First-principles data

Q: What does r2SCAN on r2SCAN+rVV10 geometries give for one H2 molecule in amorphous SiO2 (densified) (remark: not checked against measurements; the glass is a bond-switching model)?
A: The median permeation activation energy EP (5 cells, maximum along the most favorable pathway through the glass, measured from the free gas) is 0.80 eV and the diffusion energy barrier ΔE_diff (top of the easiest pathway through the glass, with the lowest-energy site as zero), median value for 5 cells is 0.79 eV.

Task: estimate the r2SCAN on r2SCAN+rVV10 geometries result for one He atom in amorphous Ga2O3 (remark: not checked against measurements; a learned potential made the glass).
Answer: median permeation activation energy EP (5 cells, maximum along the most favorable pathway through the glass, measured from the free gas) 1.46 eV and diffusion energy barrier ΔE_diff (top of the easiest pathway through the glass, with the lowest-energy site as zero), median value for 5 cells 1.32 eV

Q: What does r2SCAN+rVV10 give for one CH4 molecule in organosilicate glass (SiCOH) with two methyl groups to three Si (modelled as Si27C18O45H54) (at one cell's bottleneck, centred 1.4 Å from the nearest atom of the undisturbed glass, closest contact H to H 2.01 Å) (remark: not checked against measurements; the glass is a bond-switching model; what the saddle joins is unconfirmed; the barrier is only a lower bound for its path; one of the path's saddles is unconfirmed, so the barrier may be too low; a lower path may be missing)?
A: The ETS − E_gas for permeation (TS: highest point of the easiest path through the glass, gas: free-gas reference state) is 0.39 eV, the activation energy for diffusion, from the most stable site to the top of the easiest path through the glass is 0.65 eV and the ZPVE contribution to the permeation energy barrier is 0.08 eV.

Task: estimate the rev-vdW-DF2 on r2SCAN+rVV10 geometries result for one H2 molecule in SiOCN (amorphous, 11 at% H, model formula Si40O40N18C10H14) (at one cell's bottleneck, in a ring of 7 Si, 2 N and 5 O atoms, centred 1.76 Å from the nearest atom of the undisturbed glass, closest contact H to O 2.10 Å) (remark: not checked against measurements; the glass is a bond-switching model).
Answer: ETS − E_gas for permeation (TS: highest point of the easiest path through the glass, gas: free-gas reference state) 1.02 eV and activation energy for diffusion, from the most stable site to the top of the easiest path through the glass 1.18 eV